{"formula": "BiTl3Cs2", "sg": "C2/c", "xc": "DFT-r2SCAN", "volume [Å³ per atom]": 44.9}
{"formula": "Y4Te3Se4", "sg": "C2/m", "xc": "r²SCAN+rVV10", "volume [Å³ per atom]": 29.6}
{"formula": "RuCrTi2", "sg": "P4/mmm", "xc": "DFT-r2SCAN", "volume [Å³ per atom]": 14.5}
{"formula": "IrBaSi2", "sg": "R-3m", "xc": "DFT-r2SCAN", "volume [Å³ per atom]": 21.8}
{"formula": "Cu9Zr", "sg": "C2/m", "xc": "DFT-r2SCAN", "volume [Å³ per atom]": 12.6}
{"formula": "MnHfSnO6", "sg": "P42nm", "xc": "r²SCAN+U", "volume [Å³ per atom]": 11.3}
{"formula": "ULi2Rb2Se4", "sg": "C2/m", "xc": "r²SCAN+rVV10", "volume [Å³ per atom]": 27.3}
{"formula": "BaPt4Bi12", "sg": "Im-3", "xc": "r²SCAN+rVV10", "volume [Å³ per atom]": 29.0}
{"formula": "Cr2Ti3V(PO4)6", "sg": "P1", "xc": "r²SCAN+U", "volume [Å³ per atom]": 12.4}
{"formula": "Au5Pd2Mn", "sg": "Pbam", "xc": "DFT-r2SCAN", "volume [Å³ per atom]": 16.6}
{"formula": "GaTi4CN2", "sg": "P63/mmc", "xc": "DFT-r2SCAN", "volume [Å³ per atom]": 11.4}
{"formula": "Ga3NiLa2", "sg": "Fmmm", "xc": "DFT-r2SCAN", "volume [Å³ per atom]": 22.9}